Formula & Symmetry & System & Method & Remark & Defect–defect interaction energy (negative if attractive) [eV] \\
\hline
NbSi$_{7}$N$_{8}$O$_{4}$ & P1, #1 & middle pair & HISS & doubtful: it includes the strain energy of another functional's geometry & -0.388 \\